Simulation summary

| Compound | Symmetry | Case | Functional | Mean transverse strain [%] |
|---|---|---|---|---|
| InCu<sub>2</sub>Rh | P4/mmm, No. 123 | +2.4% strain applied along the [001] axis | r2SCAN meta-GGA | -0.713 |
| 27R-SiC | R3m | -3% uniaxial strain along [1-100] | HSE06 hybrid DFT | 0.470 |
| Cu2CdGeTe4 | I-42m | +0.8% uniaxial strain along [001] | r2SCAN meta-GGA | -0.288 |
| AcF<sub>2</sub>I | P-3m1, No. 164 | -1.6% strain applied along the [1-100] axis | r2SCAN+D3(BJ) | 0.462 |
| In3P2As | P-3m1 | -0.5% uniaxial strain along [0001] | r2SCAN meta-GGA | 0.151 |
| AlB2-type HfB2 | P6/mmm | -1.5% uniaxial strain along [11-20] | r2SCAN meta-GGA | 0.233 |
| silicon dioxide | I-42d, No. 122 | +2% strain applied along the [110] axis | r2SCAN meta-GGA | 0.021 |
| cinnabar (mercuric sulfide) | - | +0.75% strain applied along the [0001] axis | r2SCAN+D3(BJ) | -0.250 |